## a free-standing (101) film of 8 cation layers cut from polar orthorhombic (Pca21) HfO2, polar axis c, at +1.5% biaxial strain, bare
PBEsol on r²SCAN+rVV10 geometries results
remark: not checked against measurements
energy of the corresponding bulk at the same strain with respect to unstrained monoclinic (P21/c) bulk: 76.7 meV per cation